Computed values

ordered NiSi0.25Ge0.75 (space group Pm, No. 6), (001) plane strained biaxially by +1%; DFT (PBE); unit-cell parameter a: 5.408 angstrom; b-axis lattice constant: 3.477 angstrom; unit-cell parameter c: 5.738 angstrom; volumetric mass density: 7.398 g/cm³; average nearest-neighbor distance: 2.345 angstrom; min. Ge–1NN distance: 2.353 angstrom